{"compound": "As1 Co1 Mn1", "space_group": "No. 189", "method": "r²SCAN", "Mn 3d contribution to N(E_F) in states per eV per Mn atom": 0.39, "Co 3d contribution to N(E_F) in states per eV per Co atom": 0.68, "As 4s contribution to N(E_F) in states per eV per As atom": 0.039, "As 4p contribution to N(E_F) in states per eV per As atom": 0.21}
{"compound": "BaPtZn3", "space_group": "Cmcm", "method": "r²SCAN", "calculated band-gap energy [eV]": 0.00}
{"compound": "Mo3 S4 Se2", "space_group": "No. 156", "method": "r2SCAN+rVV10 shifted to the HSE06 gap", "calculated E_onset − E_g [eV]": 0.70, "direct absorption edge (α = 10 μm⁻¹) [eV]": 2.13, "direct absorption coefficient at 589 nm [per μm]": 9.0, "ideal PCE at 0.5 μm absorber thickness (direct transitions only) [%]": 14.5}
{"compound": "C21H16NOP", "space_group": "No. 2", "method": "r2SCAN+rVV10", "volume [Å3/atom]": 10.1}